HSE06 on r2SCAN+rVV10 geometries gives perovskite-type CaTiO3 with 2 Nd and 1 vacancy, both on the Ca sublattice, per 8 formula units (lowest arrangement found, stress-free, space group Pmm2) (remark: not checked against measurements; 4f levels left out) a computed energy gap of 4.03 eV.
DFT (PBEsol) gives Ca-Ta co-doped m-Hf0.5Zr0.5O2 (P21/c), 6.25 cat% Ca and 12.5 cat% Ta (stress-free, one quasi-random Hf13Zr13Ta4Ca2O64 cell) (remark: not checked against measurements) a computed energy gap (counting any defect levels) of 3.52 eV.
DD-PBE0 on r2SCAN+rVV10 geometries predicts that a BaTiO3-based perovskite alloy with 1 Sr on the Ba sublattice and 1 Hf on the Ti sublattice per 8 formula units (one quasi-random cell, stress-free, space group R3m) (remark: not checked against measurements) has a computed energy gap of 4.02 eV.
HSE06 on r2SCAN+rVV10 geometries predicts that polar orthorhombic (Pca21) HfO2 with Be on 3.12% of the cation sites and compensating vacancies on 1.56% of the O sites ((001) film at +2% biaxial strain, one quasi-random Hf31BeO63 cell, lowest unconstrained path found for polarization reversal in 32 formula units) has a computed energy gap (at the transition state) of 5.61 eV.
HSE06 on r2SCAN+rVV10 geometries predicts that polar orthorhombic (Pca21) HfO2 with Se on 3.12% of the anion sites (stress-free, Hf32O62Se2 cell, uniform polarization reversal with the polar and spacer layers swapping roles) has a computed energy gap (at the transition state) of 3.77 eV.
HSE06 on r2SCAN+rVV10 geometries predicts that Gd/F co-substituted polar orthorhombic HfO2, Gd at 6.25% of the cation sublattice and F at 3.12% of the anion sublattice (stress-free, one quasi-random Hf30Gd2O62F2 cell, uniform polarization reversal with oxygen crossing the cation planes, through Pbcm) (remark: 4f levels left out) has a computed energy gap (at the transition state) of 5.80 eV.
DFT-LDA predicts that polar o-Hf0.5Zr0.5O2 co-doped on the cation sublattice with Zn (6.25%) and W (6.25%) (stress-free, one quasi-random Hf14Zr14Zn2W2O64 cell) (remark: not checked against measurements) has a computed energy gap (counting any defect levels) of 2.47 eV.
r2SCAN meta-GGA predicts that C-doped m-Hf0.5Zr0.5O2 (P21/c), 1.56% of anion sites substituted, with 1.56% compensating O vacancies (stress-free, one quasi-random Hf16Zr16CO62 cell) (remark: not checked against measurements) has a computed energy gap (counting any defect levels) of 2.90 eV.
r2SCAN+rVV10 predicts that Ba-Ta co-doped m-ZrO2 (P21/c), 3.12 cat% Ba and 6.25 cat% Ta (stress-free, one quasi-random Zr29Ta2BaO64 cell) (remark: not checked against measurements) has a computed energy gap (counting any defect levels) of 3.76 eV.
HSE06 on r2SCAN+rVV10 geometries gives wurtzite Zn0.67Mg0.33O with Li on 4.17% of the cation sites and compensating vacancies on 2.08% of the O sites (stress-free, one quasi-random Zn30Mg16Li2O47 cell, lowest unconstrained path found for polarization reversal in 48 formula units) a computed energy gap (at the transition state) of 3.23 eV.
HSE06 on r2SCAN+rVV10 geometries predicts that layered hexagonal ZnO alloyed with Be (25% of the cation sublattice), flat layers imposed (clamped to the wurtzite phase's (0001) plane at -3% biaxial strain, one quasi-random Zn36Be12O48 cell) (remark: this method missed its lab check) has a computed energy gap (counting any defect levels) of 3.14 eV.
rev-vdW-DF2 with spin-orbit coupling predicts that a bilayer of H-MoSeTe (Te-Mo-Se from the bottom) on H-MoSeTe (Se-Mo-Te from the bottom) in AbA CbC stacking (sites lettered from the bottom, anions in capitals) (remark: not checked against measurements) has a computed energy gap of 1.10 eV.
DFT-LDA predicts that the Ruddlesden-Popper form of Sr4Hf3O10 ((001) film at 0% biaxial strain, space group P21/c) (remark: not checked against measurements; the Ruddlesden-Popper cell can't hold tilts that may lower it) has a computed energy gap of 4.17 eV.
r2SCAN meta-GGA gives antipolar orthorhombic (Pbca) ZrO2 with Ba on 6.25% of the cation sites and compensating vacancies on 3.12% of the O sites (clamped to the polar phase's (001) plane at 0% biaxial strain, in its own lowest orientation, one quasi-random Zr30Ba2O62 cell) (remark: not checked against measurements) a computed energy gap (counting any defect levels) of 4.23 eV.
HSE06 on r2SCAN+rVV10 geometries predicts that Sn-doped polar orthorhombic Hf0.5Zr0.5O2 (Pca2₁) with Sn on 6.25% of cation sites ((001) film at +2% biaxial strain, one quasi-random Hf15Zr15Sn2O64 cell, uniform polarization reversal with the polar and spacer layers swapping roles) has a computed energy gap (at the transition state) of 5.60 eV.
r2SCAN+rVV10 predicts that polar orthorhombic Hf0.5Zr0.5O2 (Pca2₁) with N on 3.12% of anion sites, charge-compensated by vacancies on 1.56% of O sites ((111) film at +2% biaxial strain, one quasi-random Hf16Zr16O61N2 cell) (remark: not checked against measurements) has a computed energy gap (counting any defect levels) of 3.67 eV.